Calculated properties

According to r2SCAN-L, Mn2Co4PdPtNi8 (I-42m) (remark: doubtful: it includes the strain energy of another functional's geometry) has a ΔEf of -0.01 eV per atom. According to BEEF-vdW, TmPd₂Si₂ (I4/mmm, No. 139) (remark: doubtful: it includes the strain energy of another functional's geometry) has a ΔEf of -0.77 eV per atom. At the HSE06 level, Fe2NiAs (I-4) (remark: doubtful: it includes the strain energy of another functional's geometry) shows a ΔEf of -0.02 eV per atom. According to PBEsol, NbVC (C2/m, No. 12) has a ΔEf of -0.46 eV per atom. At the PBEsol level, In₂AlAs₃ (C222₁, No. 20) shows a ΔEf of -0.27 eV per atom. At the PBEsol level, MgYZn (P6̄2m, No. 189) shows a ΔEf of -0.28 eV per atom. At the r2SCAN level, Y₂Cu₆Al (P3̄m1, No. 164) shows a ΔEf of -0.25 eV per atom. According to PBEsol, MoCoNiSi₃ (Pm, No. 6) has a ΔEf of -0.37 eV per atom. At the r2SCAN+D3(BJ)-ATM level, Au₄In₃Sb (Pmm2, No. 25) shows a ΔEf of -0.19 eV per atom. At the PBEsol level, HfFeIr₂CoNiGa₂ (I2₁2₁2₁, No. 24) shows a ΔEf of -0.47 eV per atom. According to PET-OMAD-S (machine-learned potential), Mg₄ZnS₃Se₂ (Cm, No. 8) has a ΔEf of -1.21 eV per atom. According to PBEsol, keatite (SiO₂) has a ΔEf of -2.85 eV per atom. In experiments on SiO2 (cristobalite), the formation enthalpy is -909.5 kJ/mol (298 K). According to SevenNet-l3i5 (machine-learned potential), ZrCo2P2 (P-3m1) has a ΔEf of -0.98 eV per atom. According to r2SCAN-L, V₅Al₂ (C2/m, No. 12) (remark: doubtful: it includes the strain energy of another functional's geometry) has a ΔEf of -0.18 eV per atom. At the r2SCAN level, HfTaCN (R3̄m, No. 166) shows a ΔEf of -1.23 eV per atom. According to LDA, Ta3V3Si2Ge (P-6) (remark: doubtful: it includes the strain energy of another functional's geometry) has a ΔEf of -0.50 eV per atom. At the r2SCAN level, a sheet of BiSbSTe2 shows a ΔEf of -0.25 eV per atom. According to HSE06, Tl4ZrTe4 (C2/m) has a ΔEf of -0.59 eV per atom. According to PBEsol, V12GeAs3 (Fm-3) has a ΔEf of -0.48 eV per atom. According to PBEsol, ZrTiNi₂InSb (Fdd2, No. 43) has a ΔEf of -0.58 eV per atom. According to r2SCAN+rVV10, BiSb2GaTe6 (P1) (remark: doubtful: it includes the strain energy of another functional's geometry) has a ΔEf of -0.17 eV per atom. At the r2SCAN+SOC level, Ag₆Al (R3̄, No. 148) (remark: doubtful: it includes the strain energy of another functional's geometry) shows a ΔEf of -0.02 eV per atom. According to HSE06, Ba₂HfSe₄ (I4/mmm, No. 139) has a ΔEf of -1.96 eV per atom. According to HSE06, Y4SiPTeSe (P2/m) has a ΔEf of -1.67 eV per atom.